{"compound": "pristine iridium (111) substrate", "system": "surface Ir atom (bonded to 9 Ir, and to 2 C of the adsorbate; 0.2 Å above the adsorbate-free surface's top heavy atom; one of 2 alike) beside intact adsorbed pyrrole, adsorbate coverage of 0.98 per nm²", "method": "r²SCAN ΔSCF on r²SCAN+rVV10 geometries", "remark": "its lab check passed, but had no case like this", "Ir 4f7/2 BE (vs. EF, one-point calibration to experiment) [eV]": 60.73, "iridium 4f7/2 core-electron binding energy shift (ΔCEBE) from the same level in the substrate [eV]": -0.08, "Ir 4f7/2 BE shift from the substrate line (initial-state part only) [eV]": -0.32, "relaxation contribution to the Ir 4f7/2 chemical shift with respect to the substrate peak [eV]": 0.24}